Simulation summary

Formula	Case	Functional	Remark	Mean reaction energy per molecule [eV]	Reaction energy of putting back the most weakly held molecule [eV]
amorphous WO₃, OH coverage 4.1 nm⁻² (native WOx model)	full inhibitor layer of pyridine (bound by pyridine + H* → C5H6N*), 1.46 nm² cell, 1.4 molecules per nm²	rev-vdW-DF2//r2SCAN+rVV10	r2SCAN+rVV10 missed its lab check on layers' densities and losses; one more molecule would fit; one patch of a glass that a learned potential made; this layer may not form	-1.16	-1.03